{"compound": "K₅Ba₃Nb₄Mo₄O₂₄", "space_group": "C2, no. 5", "system": "double counting: following, bands: pbesol, kelvin: 600", "method": "PBEsol+DMFT at 600 K", "relative DMFT spectral weight of the magnetic ions at the poorer gap edge (taken as 0 for no gap or a gap set by a wide band) [%]": 0.00}
{"compound": "MnSi", "space_group": "P4/mmm", "method": "PBEsol+DMFT at 600 K with a fixed double counting", "relative DMFT spectral weight of the magnetic ions at the poorer gap edge (taken as 0 for no gap or a gap set by a wide band) [%]": 0.00, "average long-lived magnetic moment of the Mn atoms from DMFT [μ_B]": 1.70}